Computed values

formula & symmetry & case & method & electron affinity [eV] \\
\hline
rhombohedral ordered In$_{0.4}$Ga$_{0.6}$As(11$\bar{2}$0) & R3m, #160 & t$_{film}$ = 6.2 Å & LDA & 4.78 \\